Au substituting for Pd (site 1 of 3) in Pd4Ni2Ge2Si in Amm2 (1 in 16) was studied in GGA-PBEsol, where its near-Fermi-level density of states (DOS, window half-width ≈ 0.4 eV) equals 0.240 states/eV per atom.